{"formula": "orthorhombic TiSi3C4", "sg": "Amm2", "xc": "PBEsol", "remark": "doubtful", "conduction-band effective mass [m0]": 0.54}
{"formula": "rhombohedral Y3Ag3ZrTe8", "sg": "R-3m", "xc": "r2SCAN", "conduction-band effective mass [m0]": 0.52}
{"formula": "monoclinic Mg4BrClI6", "sg": "Cm", "xc": "SCAN+rVV10", "conduction-band effective mass [m0]": 0.43}
{"formula": "InGa5P6", "sg": "Pmm2", "xc": "r2SCAN", "remark": "doubtful", "conduction-band effective mass [m0]": 0.32}
{"formula": "RbCdBiBr3Cl3", "sg": "P1", "xc": "PBEsol", "remark": "doubtful", "conduction-band effective mass [m0]": 0.93}
{"formula": "rhombohedral PbTl2Se2O8", "sg": "R-3m", "xc": "r2SCAN", "conduction-band effective mass [m0]": 0.65}
{"formula": "K3NbO4", "sg": "I4/mmm", "xc": "optB88-vdW", "remark": "doubtful", "conduction-band effective mass [m0]": 0.42}
{"formula": "hexagonal LiLa2C3O9F", "sg": "P-6m2", "xc": "PBEsol", "remark": "doubtful: two programs disagree under PBEsol", "conduction-band effective mass [m0]": 1.60}
{"formula": "Ga4PAsSb2", "sg": "Pmm2", "xc": "r2SCAN", "conduction-band effective mass [m0]": 0.04}
{"formula": "CuAgB2S4", "sg": "I-4", "xc": "PBEsol", "conduction-band effective mass [m0]": 0.58}
{"formula": "triclinic ZnPSe2S", "sg": "P-1", "xc": "r2SCAN+rVV10", "conduction-band effective mass [m0]": 0.23}
{"formula": "tetragonal SnSiS4", "sg": "I-4", "xc": "TASK", "conduction-band effective mass [m0]": 1.24}
{"formula": "rhombohedral Li2TlAsI6", "sg": "R-3", "xc": "r2SCAN+SOC", "conduction-band effective mass [m0]": 0.48}
{"formula": "tetragonal KMg4As3", "sg": "P4/mmm", "xc": "r2SCAN", "conduction-band effective mass [m0]": 0.40}
{"formula": "rhombohedral SrCaO2", "sg": "R-3m", "xc": "LAK", "conduction-band effective mass [m0]": 0.55}
{"formula": "MgPb2S2Se", "sg": "I4/mmm", "xc": "MGGAC", "conduction-band effective mass [m0]": 0.32}